1. the reaction MoHCp(CO)3* → MoH(CO)3* + (Cp)* on Mo(110) precovered with 1.7 (Cp) per nm², 1.75 nm² cell: rev-vdW-DF2 (remark: this method missed its lab check on clean surfaces' barriers; an adsorbed state may be short-lived; it may split as it lands; only an estimate, as no saddle converged) activation barrier relative to the adsorbed reactant 2.87 eV
2. H₂* → 2 H* on Me-amd-precovered Ru(0001) (1.9 Me-amd nm⁻²), 1.59 nm² cell, Me-amd: N,N'-dimethylacetamidinate: rev-vdW-DF2 (remark: this method missed its lab check on clean surfaces' barriers) activation barrier relative to the adsorbed reactant 0.13 eV, reverse reaction barrier with respect to separately adsorbed products 0.70 eV, saddle-point energy with respect to the gaseous reactant -0.36 eV
3. splitting of an adsorbed H₂ molecule into 2 H adatoms on F-precovered Rh(111), F coverage 11.9 nm⁻², surface cell area 1.01 nm²: optB88-vdW//rev-vdW-DF2 (remark: the same calculation in rev-vdW-DF2 missed its lab check on clean surfaces' barriers; the saddle has no imaginary mode on a rigid slab; the saddle is mainly another motion than the bond's breaking) activation barrier relative to the adsorbed reactant 0.79 eV, reverse reaction barrier with respect to separately adsorbed products 0.04 eV, saddle-point energy with respect to the gaseous reactant 0.52 eV, ΔE_TS relative to the clean surface (gas-phase reference for both) 0.87 eV
4. the reaction Ir(CO)2* → Ir(CO)* + CO* on Ir(100): optB88-vdW//rev-vdW-DF2 (remark: the same calculation in rev-vdW-DF2 missed its lab check; DFT didn't follow the whole path) activation barrier relative to the adsorbed reactant 0.10 eV